monoclinic HfO$_2$($\bar{1}$11) fluorinated to 18.3 F atoms/nm², surface Hf atom (bonded to 4 F and 4 O; 2.2 Å below the adsorbate-free surface's top heavy atom) beside intact adsorbed SiHMe3, adsorbed at a surface density of 0.76 × 10¹⁴ per cm² by r2SCAN+rVV10 (remark: the surface is metastable, as it has a lower form; a bond of the surface opens) -> d$_{min}$(Hf–F) 1.90 Å, longest Hf-F bond distance 2.22 Å, d$_{min}$(Hf–O) 2.10 Å, longest Hf-O bond distance 2.42 Å